First-principles data

the gas-phase reaction CH3CH2SH + cyclo[CH2SiH2CH2SiH2] → CH3CH2SSiH2CH2SiH2CH3 (second reactant: a molecular model of a carbosilane ring of two Si; surface modeled: a low-k organosilicate) was studied in transition-state theory with Eckart tunneling on CCSD(T)//ωB97X-D3(BJ) (remark: not checked against measurements), where its log10 of the bimolecular rate constant in cm³/(molecule·s) at 100 °C (high-pressure limit) equals -39.1, its log10 of the bimolecular rate constant in cm³/(molecule·s) at 200 °C (high-pressure limit) equals -34.1, its log10 of the bimolecular rate constant in cm³/(molecule·s) at 300 °C (high-pressure limit) equals -30.7 and its log10 of the bimolecular rate constant in cm³/(molecule·s) at 400 °C (high-pressure limit) equals -28.3.